{"formula": "ZrSi2", "sg": "Cmcm", "case": "-3% biaxial strain in the (001) plane", "xc": "PET-OMat-S (machine-learned potential)", "strain energy [meV atom⁻¹]": 19.53, "mean in-plane normal stress in the tension-positive convention [GPa]": -6.544}
{"formula": "ordered LiCl0.5I0.5", "sg": "No. 122", "case": "+1.5% biaxial strain in the (001) plane", "xc": "PET-OMat-S+D3(BJ) (machine-learned potential)", "strain energy [meV atom⁻¹]": 0.603, "mean in-plane normal stress in the tension-positive convention [GPa]": 0.237}
{"formula": "YSc5AlN7", "sg": "No. 160", "case": "-2% uniaxial strain along [1-100]", "xc": "DFT (PBEsol)", "strain energy [meV atom⁻¹]": 5.142, "uniaxial tensile stress (negative in compression) [GPa]": -7.416}
{"formula": "hcp Al", "sg": "P63/mmc", "case": "+1.6% uniaxial strain along [0001], other dimensions held", "xc": "SevenNet-0 (machine-learned potential)", "strain energy [meV atom⁻¹]": 1.142, "uniaxial tensile stress (negative in compression) [GPa]": 1.345}
{"formula": "D03 Fe3Ge", "case": "+2.4% uniaxial strain along [111]", "xc": "MACE-MPA-0 (machine-learned potential)", "strain energy [meV atom⁻¹]": 5.804, "uniaxial tensile stress (negative in compression) [GPa]": 6.289}
{"formula": "ordered AlP0.25As0.75", "sg": "No. 115", "case": "+2% biaxial strain in the (001) plane", "xc": "r2SCAN meta-GGA", "strain energy [meV atom⁻¹]": 6.653, "mean in-plane normal stress in the tension-positive convention [GPa]": 2.352}
{"formula": "InAl2NP2", "sg": "No. 44", "case": "-1.5% biaxial strain in the (001) plane", "xc": "PET-OMat-S (machine-learned potential)", "strain energy [meV atom⁻¹]": 3.418, "mean in-plane normal stress in the tension-positive convention [GPa]": -1.963}
{"formula": "ScGaAlN3", "sg": "No. 44", "case": "-0.75% uniaxial strain along [010]", "xc": "DFT (PBEsol)", "strain energy [meV atom⁻¹]": 0.489, "uniaxial tensile stress (negative in compression) [GPa]": -2.054}
{"formula": "CuSi2P3", "sg": "Imm2", "case": "-1% biaxial strain in the (100) plane", "xc": "mBEEF", "strain energy [meV atom⁻¹]": 2.409, "mean in-plane normal stress in the tension-positive convention [GPa]": -2.164}
{"formula": "MgZn2SeTe2", "sg": "P3m1", "case": "+1.2% uniaxial strain along [0001]", "xc": "DFT-LDA", "strain energy [meV atom⁻¹]": 0.900, "uniaxial tensile stress (negative in compression) [GPa]": 0.959}
{"formula": "yttrium monoaluminate", "sg": "No. 74", "case": "-2% uniaxial strain along [100]", "xc": "DFT (PBEsol)", "strain energy [meV atom⁻¹]": 4.425, "uniaxial tensile stress (negative in compression) [GPa]": -7.120}
{"formula": "tungstia", "sg": "No. 129", "case": "+1.5% shear strain between [001] and [110]", "xc": "PET-OMat-S (machine-learned potential)", "strain energy [meV atom⁻¹]": 0.935, "stress in shear [GPa]": 1.045}
{"formula": "CdHg5S2Se4", "sg": "No. 1", "case": "-0.5% biaxial strain in the (001) plane", "xc": "Stillinger-Weber (force field)", "strain energy [meV atom⁻¹]": 0.391, "mean in-plane normal stress in the tension-positive convention [GPa]": -0.474}
{"formula": "Cd2HfO4", "sg": "C2/m", "case": "+0.75% biaxial strain in the (001) plane", "xc": "r2SCAN meta-GGA", "strain energy [meV atom⁻¹]": 0.668, "mean in-plane normal stress in the tension-positive convention [GPa]": 1.040}
{"formula": "Cs3Rb2CuSb2", "sg": "No. 166", "case": "+1.5% shear strain between [0001] and [11-20]", "xc": "rev-vdW-DF2", "strain energy [meV atom⁻¹]": 0.130, "stress in shear [GPa]": 0.064}
{"formula": "Nb4W", "sg": "No. 87", "case": "-0.75% biaxial strain in the (001) plane", "xc": "MACE-MPA-0 (machine-learned potential)", "strain energy [meV atom⁻¹]": 1.258, "mean in-plane normal stress in the tension-positive convention [GPa]": -1.561}
{"formula": "cubic pyrochlore calcium pyrotantalate", "case": "-4.5% uniaxial strain along [111], other dimensions held", "xc": "r²SCAN+SOC", "strain energy [meV atom⁻¹]": 27.63, "uniaxial tensile stress (negative in compression) [GPa]": -15.61}
{"formula": "Al4NPAs2", "sg": "No. 111", "case": "+2% biaxial strain in the (001) plane", "xc": "GFN1-xTB (tight binding)", "strain energy [meV atom⁻¹]": 4.367, "mean in-plane normal stress in the tension-positive convention [GPa]": 1.789}
{"formula": "beta-gallium monoselenide", "sg": "No. 194", "case": "-0.75% uniaxial strain along [1-100]", "xc": "rVV10", "strain energy [meV atom⁻¹]": 0.357, "uniaxial tensile stress (negative in compression) [GPa]": -0.593}
{"formula": "HfAg5", "sg": "P4/mmm", "case": "+2% biaxial strain in the (001) plane", "xc": "HSEsol", "remark": "doubtful", "strain energy [meV atom⁻¹]": 4.205}
{"formula": "ordered Sn0.25Si0.75", "sg": "No. 51", "case": "-1% uniaxial strain along [001]", "xc": "GFN1-xTB (tight binding)", "strain energy [meV atom⁻¹]": 0.350, "uniaxial tensile stress (negative in compression) [GPa]": -0.607}
{"formula": "Au3In", "sg": "Pmmn", "case": "-2% uniaxial strain along [001]", "xc": "DFT (PBEsol)", "remark": "doubtful", "strain energy [meV atom⁻¹]": 1.974}
{"formula": "HfSnO4", "sg": "No. 65", "case": "-0.5% biaxial strain in the (001) plane", "xc": "SevenNet-0 (machine-learned potential)", "strain energy [meV atom⁻¹]": 0.600, "mean in-plane normal stress in the tension-positive convention [GPa]": -1.532}
{"formula": "Ruddlesden–Popper Sr3Ti2O7", "sg": "No. 139", "case": "+0.8% biaxial strain in the (001) plane", "xc": "DFT-LDA", "strain energy [meV atom⁻¹]": 1.481, "mean in-plane normal stress in the tension-positive convention [GPa]": 2.631}
{"formula": "LaCu2BiO2Se2", "sg": "No. 99", "case": "+0.5% biaxial strain in the (100) plane", "xc": "r2SCAN meta-GGA", "strain energy [meV atom⁻¹]": 0.412, "mean in-plane normal stress in the tension-positive convention [GPa]": 0.734}
{"formula": "bismuthinite (bismuth sulphide)", "case": "+1.5% biaxial strain in the (100) plane, other dimensions held", "xc": "MACE-MPA-0+D3(BJ) (machine-learned potential)", "strain energy [meV atom⁻¹]": 3.710, "mean in-plane normal stress in the tension-positive convention [GPa]": 1.566}
{"formula": "Ag2ZnSiO4", "sg": "No. 7", "case": "+0.5% uniaxial strain along [001]", "xc": "SG4", "strain energy [meV atom⁻¹]": 0.032, "uniaxial tensile stress (negative in compression) [GPa]": 0.161}
{"formula": "Mg2Hg2Se3Te", "sg": "P3m1", "case": "+2% biaxial strain in the (0001) plane", "xc": "DFT-LDA", "strain energy [meV atom⁻¹]": 5.479, "mean in-plane normal stress in the tension-positive convention [GPa]": 1.524}
{"formula": "Ta2AlCo5", "sg": "No. 21", "case": "+1.2% uniaxial strain along [100]", "xc": "EAM (force field)", "strain energy [meV atom⁻¹]": 1.184, "uniaxial tensile stress (negative in compression) [GPa]": 2.386}
{"formula": "B2 cobalt monoaluminide", "case": "+2.4% shear strain between [110] and [001]", "xc": "PET-MAD-S 1.6 (machine-learned potential)", "strain energy [meV atom⁻¹]": 3.203, "stress in shear [GPa]": 3.851}
{"formula": "Föppl-structure dilithium peroxide", "case": "-1% biaxial strain in the (11-20) plane", "xc": "DFT (PBEsol)", "strain energy [meV atom⁻¹]": 0.893, "mean in-plane normal stress in the tension-positive convention [GPa]": -1.828}
{"formula": "BaMgB2O5", "sg": "No. 5", "case": "-1% biaxial strain in the (100) plane", "xc": "DFT (PBEsol)", "strain energy [meV atom⁻¹]": 0.859, "mean in-plane normal stress in the tension-positive convention [GPa]": -1.077}